Calculated properties

YAl3O6 (space group C2/m) was studied in GLLB-SC, where its electron effective mass equals 0.45 m_0.
Within DFT (LDA), CuNi4GaSe8 (space group #216) is found to have a N(E) within ~0.4 eV of EF of 0.583 states/eV per atom.